r2SCAN molecular dynamics run on cubic C (space group #227), recoil event initiated on the carbon sublattice, 4-fold coordinated by C, 184 atoms in the cell, 0 K, knock-on direction ≈3° from [110] and 37° from an outward bond vector, C atom 2.5 Å ahead and 0.1 Å off that line finished: maximum kinetic energy of any atom other than the PKA at a recoil energy of 42.8 eV = 6.5 eV, maximum kinetic energy of any atom other than the PKA at a recoil energy of 51.4 eV = 10.7 eV, maximum kinetic energy of any atom other than the PKA at a recoil energy of 56.3 eV = 13.3 eV, maximum kinetic energy of any atom other than the PKA at a recoil energy of 61.6 eV = 16.0 eV
HSE06 + one-dimensional multiphonon theory run on corundum (Al2O3), missing aluminum atom (VAl), M_tot = 2 μ_B at q = +1, M_tot = 3 μ_B at q = 0, metastable state at q = 0 (remark: a lower electronic state was found; one vibration describes it poorly; near or past the s-wave limit, so it only shows fast capture; such values missed their lab check badly, and real capture can be far faster) finished: direct nonradiative multiphonon hole capture cross section at T = 300 K, initial charge state 0 = 4.8e-14 cm², direct nonradiative multiphonon hole capture cross section at T = 150 K, initial charge state 0 = 6.3e-14 cm², direct nonradiative multiphonon hole capture cross section at T = 450 K, initial charge state 0 = 4e-14 cm², hole trapping coefficient at 300 K via direct multiphonon emission, trap charge state 0 prior to capture = 3.8e-07 cm³/s, thermal activation energy of σp near 300 K, hole capture by the defect in charge state 0 = -0.01 eV
RPBE ΔSCF on r2SCAN+rVV10 geometries run on Mo(110), with half a layer of O in threefold hollows (2×1), N atom (bonded to H and 2 C, and to Mo of the surface; donating an H bond to O) of intact adsorbed HNMe2, coverage 0.89 per nm² (remark: not checked against measurements) finished: core-level N 1s binding-energy shift (relative to N bonded to H and 2 C in gaseous HNMe2, after adding the adsorbate-free surface's work function) = 0.04 eV
scalar-relativistic CCSD(T) run on Sr + Sb system (two neutral atoms in free space), lowest-lying state found, central collision (b = 0), energy in the centre-of-mass frame (remark: not checked against measurements) finished: turning-point distance for a collision energy of 1 eV = 2.422 Å, turning-point distance for a collision energy of 3 eV = 2.195 Å, turning-point distance for a collision energy of 10 eV = 1.881 Å, turning-point distance for a collision energy of 30 eV = 1.568 Å, turning-point distance for a collision energy of 100 eV = 1.235 Å, turning-point distance for a collision energy of 300 eV = 0.950 Å
HSE06 (partly with r2SCAN force constants) + T-matrix run on 4H-SiC (space group #186), arsenic incorporated on the silicon sublattice (AsSi), 4H, Si(k) site, q = +1 (remark: not checked against measurements; the defect's scattering is probably a little low; a weak resonance can come from the cell's size) finished: resonant frequency of phonon–defect scattering = 6.5 THz
RPBE//rev-vdW-DF2 run on reaction WHCp2* → WH(Cp)* + (Cp)* on W(110) (remark: this method puts whole depositions too far uphill) finished: ΔE_rxn (species adsorbed separately) = -0.48 eV
ωB97M(2)//PBE0-D3(BJ) run on gas-phase reaction BiCl2(NMe2) → BiCl2 + NMe2 (remark: not checked against measurements) finished: BDE at 298 K = 196.8 kJ/mol
r2SCAN on HSE06 geometries run on beta-Ga2O3, vacancy–nitrogen defect pair (VO–NO), charge 0, spin 1/2, on the O site with 3 Ga at a mean 1.91 Å and the O site with 4 Ga at a mean 2.01 Å, about Cs symmetry, nucleus: O with 4 Ga at 1.88 to 2.07 Å, 1.88 Å from the atom with the most spin (remark: this charge is never the stable one) finished: quadrupolar coupling constant χ of oxygen-17 = -2.38 MHz, Voronoi spin population of the atom = 0.043 electrons
ωB97M-V//r2SCAN+rVV10 run on HBr adsorbed on fluorinated rutile TiO2(110) with 5.2 terminal and 5.2 bridging F per nm², associative (non-dissociative) adsorption at 0.87 nm⁻² (remark: not checked against measurements; depends on the slab's thickness; the surface is metastable, as it has a lower form) finished: adsorption energy, defined as E(adsorbate/surface) − E(surface) − E(free adsorbate) = -0.21 eV
ωB97M-V//ωB97X-D3(BJ) run on gaseous InCl3(CO), name: carbonyltrichloroindium (remark: not checked against measurements) finished: IP_vert = 11.58 eV, ionization energy (adiabatic) = 10.63 eV, vertical electron affinity = 0.50 eV
CCSD(T)//ωB97X-D3(BJ) run on gas-phase dissociation PEt3 → PEt2 + C2H5 (remark: not checked against measurements) finished: ΔE_diss(0 K) = 3.03 eV
rev-vdW-DF2//r2SCAN+rVV10 run on H/Si0.5Ge0.5(100)-(2×1) with 1 H on every dimer atom, reaction Si-H* + ZrCl4 → Si-ZrCl3* + HCl (ligand exchange on a hydrogen-ended surface), A = 1.22 nm² per surface cell (remark: not checked against measurements; one random arrangement of the alloy) finished: E_ads before reaction (negative = bound) = -0.45 eV, reaction energy with both reactants and products at infinite separation = 1.29 eV, E(adsorbed products) − E(separated reactants), before desorption = 0.92 eV, desorption energy of the gas-phase product = 0.37 eV
PBE0-D3(BJ)/SMD//B3LYP-D4 run on the aqueous cleavage of the Si-N bond of SiF-NH at a corner of the cage Si4(NH)6, whose other corners bear H (a cluster model of silicon nitride) by HF2⁻, 3 further explicit waters, etchant at 1 mol/L, an alternative to the lowest path found, associative path (remark: this method missed its lab check; ωB97M-V's Si-N barriers are far below those from measured etch rates) finished: activation free energy at 25 °C (largest rise from the reactants or any earlier minimum) = 61.7 kJ/mol
RPBE run on Cl-for-Ir substitution at the CSL interface of IrAl(110) and WC-type TaN(0001) (Ta-terminated), one impurity atom per 1.14 nm², near-coincidence match of 9:16 surface cells, in-plane rotation 5.9°, misfit accommodated by straining TaN -0.4% and -4.2% (remark: not checked against measurements; an idealized interface, with no sites tried inside the TaN) finished: ΔE_seg for the lowest-energy segregation site, bulk IrAl substitutional reference (negative = attractive) = -1.64 eV
HSE06-D3(BJ)//r2SCAN+rVV10 run on β-Si3N4(0001) with 6.0 NH2 and 6.0 NH per nm², etch step (*N)2HfF2 + H2O(g) → (*N)HfF2(OH) + *NH (H2O breaking the Hf-N back bond; once the site has reacted with 1 HF; Hf in place of the reacting Si atom; the site also has a dative bond to *NH; the site also has a dative bond to *NH2), 1.50 nm² cell (remark: r2SCAN+rVV10 missed its lab check on barriers; a higher saddle may lie on the way) finished: ΔE‡ relative to the adsorbed reactants = 1.32 eV, ΔE‡ measured from the separated reactants = 0.72 eV, backward barrier = 1.61 eV
hybrid DFT (HSE06) run on zinc-blende InP (space group #216), missing phosphorus atom (VP), charge 0, spin 1/2, about D2d symmetry, nucleus: P with 4 In at 2.56 Å, 6.54 Å from the atom with the most spin, mean of 8 alike (remark: this charge is never the stable one; a mean over unlike nuclei or directions; the isotropic part lacks core polarization) finished: ³¹P HFC Axx (principal value of smallest magnitude) = 14.7 MHz, ³¹P principal hyperfine coupling constant (intermediate in magnitude) = 14.9 MHz, ³¹P A-tensor principal component of greatest magnitude = 21.3 MHz
ωB97X-D3(BJ) run on pre-reaction complex of the gas-phase insertion WCl5 + SiCl2 → W(SiCl3)Cl4, multiplicity: doublet finished: W-Cl bond length (bond that breaks during the reaction) = 2.49 Å, tungsten-chlorine bond order from Mayer analysis for the bond that the reaction breaks = 0.56, separation of the tungsten and silicon atoms between which the reaction forms a bond = 3.49 Å, W–Si Mayer BO (bond made in the reaction) = 0.00, separation of the silicon and chlorine atoms between which the reaction forms a bond = 2.34 Å, Si–Cl Mayer BO (bond made in the reaction) = 0.67
ωB97M-V/SMD//B3LYP-D4 run on OH⁻-induced splitting of MoO2(OH)-OMoO2OH (MoO3 model cluster) at its Mo–O bond under aqueous conditions, explicit solvation by 3 extra waters, 1 molar etchant, hydrolytic mechanism (remark: this method missed its lab check; includes the metal's uptake of water; the metal may hold too few waters; forms with a further bridge, which can be much lower, were left out) finished: E_elec(RC) rel. to isolated reactants = -184.3 kJ/mol, electronic energy of the Mo–O bond-breaking TS with respect to the isolated reactants = -146.2 kJ/mol, electronic energy of the post-reaction complex with respect to the separated reactants = -155.3 kJ/mol
DFT (LDA) run on Na and Ga co-doped wurtzite ZnO (8.33% and 8.33% of cation sites, respectively), unstressed, disorder represented by a single Zn40Na4Ga4O48 quasirandom cell (remark: not checked against measurements) finished: c-axis longitudinal speed of sound under open-circuit conditions = 6.24 km/s
r2SCAN+rVV10 run on free-standing ZrO2 slab (parent phase: antipolar orthorhombic Pbca, orientation: (100), cation layers: 6), indices w.r.t. 10.1×5.3×5.1 Å cell, O swapped for 2 F on both sides, 1× per side per 27 Å² (remark: not checked against measurements) finished: average surface M–O_4c bond length = 2.21 Å, average Bader charge of surface O_4c = -1.36 e
hybrid DFT (HSE06) run on an O vacancy holding two H in amorphous InGaZnO4 (cooled at 3 K/ps), mean over sites (remark: a learned potential made the glass; not checked against measurements) finished: H incorporation energy per atom in the vacancy, referenced to H2 gas, charge 0 when empty and 0 when filled, Fermi level at the CBM (negative is favorable) = 0.22 eV, H incorporation energy per atom in the vacancy, referenced to H2 gas, charge +2 when empty and 0 when filled, Fermi level at the CBM (negative is favorable) = 0.19 eV
DFT-PBEsol run on SrTiO3–CaZrO3 perovskite superlattice with (001) orientation, 1 and 1 cation planes in turn, stress-free, space group Pc, pseudocubic axes a ≤ b, single domain at 0 K and fixed strain (remark: the same calculation in r2SCAN+rVV10 missed its lab check; a very soft mode makes the permittivity uncertain normal to the layers; the cell is polar, so this may be a frozen ferroelectric's response; omits the quantum motion that keeps real SrTiO3 non-polar) finished: Tr(ε_static)/3 = 61.8, out-of-plane εs = 83.5, static κ along the a axis = 50.8, static κ along the b axis = 50.8, εc(0) = 83.7
PBEsol + dilute-defect thermodynamics with r2SCAN vibrations run on cubic OsSi (space group #221), antisite silicon on the osmium sublattice (SiOs) (remark: not checked against measurements; uses lower magnetic states in which it wasn't relaxed) finished: lg cd at thermal equilibrium, 400 °C, stoichiometric material, cd per lattice site = -23.0, base-10 logarithm of the equilibrium number of defects per lattice site at 400 °C in off-stoichiometric material with 0.2 at.% excess osmium = -35.7, base-10 logarithm of the equilibrium number of defects per lattice site at 400 °C in off-stoichiometric material with 0.2 at.% excess silicon = -10.3
ωB97X-D3(BJ) run on gaseous Mo(N(SiH3)2)F5 finished: electric dipole magnitude = 4.90 D